Simulation summary

At the PW91 level, monoclinic AuInSn intermetallic (space group Cm, #8) shows a near-Fermi-level density of states (DOS, window half-width ≈ 0.2 eV) of 0.322 states/eV per atom.
According to LDA, hcp elemental silver (space group P6_3/mmc, #194) (+0.5% uniaxial strain along [0001]) has a near-Fermi-level density of states (DOS, window half-width ≈ 0.2 eV) of 0.285 states/eV per atom, a strain energy per atom of 0.159 meV/atom and a uniaxial stress (tension positive) of 0.740 GPa.
According to PBEsol, cubic LiLaTiNbO6 (space group F-43m, #216) has a near-Fermi-level density of states (DOS, window half-width ≈ 0.2 eV) of 0.207 states/eV per atom.
According to PBE, Ta2WMo2 (space group Fmmm) has a near-Fermi-level density of states (DOS, window half-width ≈ 0.2 eV) of 0.538 states/eV per atom.
According to LDA, orthorhombic tantalum niobium phosphide (TaNbP2) (space group Pmm2, #25) has a near-Fermi-level density of states (DOS, window half-width ≈ 0.2 eV) of 0.192 states/eV per atom and an average Fermi velocity of 3.504 10⁵ m/s.
According to PBE, tetragonal lead zirconium niobium oxide (Pb2ZrNbO6) (space group P4mm, #99) has a near-Fermi-level density of states (DOS, window half-width ≈ 0.2 eV) of 0.276 states/eV per atom.
At the PBE level, hexagonal tantalum tungsten boride (TaW2B6) (space group P6/mmm, #191) shows a near-Fermi-level density of states (DOS, window half-width ≈ 0.2 eV) of 0.447 states/eV per atom.
According to r²SCAN, hexagonal zirconium diphosphide (space group P6/mmm, #191) has a near-Fermi-level density of states (DOS, window half-width ≈ 0.2 eV) of 0.545 states/eV per atom.
According to PBEsol, tetragonal CsZn2Al2 intermetallic (space group I4/mmm, #139) has a near-Fermi-level density of states (DOS, window half-width ≈ 0.2 eV) of 0.606 states/eV per atom.
According to PBE, monoclinic W3GeSi5 (space group Cm, #8) (-3% biaxial strain in the (010) plane, other dimensions held) (remark: doubtful) has a near-Fermi-level density of states (DOS, window half-width ≈ 0.2 eV) of 0.085 states/eV per atom.
At the PBE level, tetragonal FePt2Ni intermetallic (space group P4/mmm, #123) (-1.2% uniaxial strain along [001]) shows a near-Fermi-level density of states (DOS, window half-width ≈ 0.2 eV) of 1.132 states/eV per atom, an average Fermi velocity of 3.413 10⁵ m/s, a spin polarisation near the Fermi level of -44.55 %, a highest spin moment of any atom of 2.957 μB, a strain energy per atom of 1.236 meV/atom and a uniaxial stress (tension positive) of -2.215 GPa.
According to LDA, TaNbS8 (space group P422) has a near-Fermi-level density of states (DOS, window half-width ≈ 0.2 eV) of 0.215 states/eV per atom.
At the LDA level, monoclinic iron cobalt platinum boride (FeCoPt2B4) (space group Pm, #6) (+1.6% biaxial strain in the (100) plane, other dimensions held) (remark: doubtful: the average over energy may be far from the value at the Fermi level itself, and can even change the other way) shows a near-Fermi-level density of states (DOS, window half-width ≈ 0.2 eV) of 0.251 states/eV per atom.
According to PBE, tetragonal SrScB4C4 (space group P4/m, #83) (-3% uniaxial strain along [110], other dimensions held) has a near-Fermi-level density of states (DOS, window half-width ≈ 0.2 eV) of 0.111 states/eV per atom.
At the LDA level, LiAgGa2 (space group Fm-3m) shows a near-Fermi-level density of states (DOS, window half-width ≈ 0.2 eV) of 0.294 states/eV per atom and an average Fermi velocity of 11.68 10⁵ m/s.
At the LDA level, tetragonal CoNiAl2 intermetallic (space group P4/mmm, #123) (+1% biaxial strain in the (001) plane) (remark: doubtful: a missing or small moment may come from starting with too little spin, or none) shows a near-Fermi-level density of states (DOS, window half-width ≈ 0.2 eV) of 0.640 states/eV per atom and an average Fermi velocity of 3.560 10⁵ m/s.
According to PBE, ScNbS4 (space group I-4m2) (at 3 GPa) (remark: doubtful) has a near-Fermi-level density of states (DOS, window half-width ≈ 0.2 eV) of 0.176 states/eV per atom.
According to WC, hexagonal tantalum niobium nitride (Ta2NbN3) (space group P-62m, #189) (+3% shear strain between [1-100] and [11-20]) has a near-Fermi-level density of states (DOS, window half-width ≈ 0.2 eV) of 0.129 states/eV per atom.
At the LDA level, CuSnF6 (space group R-3) shows a near-Fermi-level density of states (DOS, window half-width ≈ 0.2 eV) of 0.528 states/eV per atom, a spin polarisation near the Fermi level of -100 % and a highest spin moment of any atom of 0.757 μB.
According to PBE, MnP-type chromium monophosphide (-3% biaxial strain in the (100) plane) has a near-Fermi-level density of states (DOS, window half-width ≈ 0.2 eV) of 0.788 states/eV per atom, a strain energy per atom of 26.61 meV/atom and an average in-plane stress (tensile positive) of -12.12 GPa.
According to LDA, TaZrN2 (space group P3m1) (at 6 GPa) has a near-Fermi-level density of states (DOS, window half-width ≈ 0.2 eV) of 0.693 states/eV per atom and an average Fermi velocity of 3.030 10⁵ m/s.
According to PBEsol, orthorhombic copper silver fluoride (Cu2AgF4) (space group Cmmm, #65) has a near-Fermi-level density of states (DOS, window half-width ≈ 0.2 eV) of 0.568 states/eV per atom, a spin polarisation near the Fermi level of -92.80 % and a highest spin moment of any atom of 0.403 μB.
At the PBE level, WP2 (space group C2/m) (+2.25% shear strain between [010] and [001]) shows a near-Fermi-level density of states (DOS, window half-width ≈ 0.2 eV) of 0.302 states/eV per atom, a strain energy per atom of 1.821 meV/atom and a shearing stress (τ) of 1.762 GPa.
At the r²SCAN+rVV10 level, tetragonal SiGa (space group I-4m2, #119) (on the lattice of SiSn) shows a near-Fermi-level density of states (DOS, window half-width ≈ 0.2 eV) of 0.518 states/eV per atom and an average Fermi velocity of 9.871 10⁵ m/s.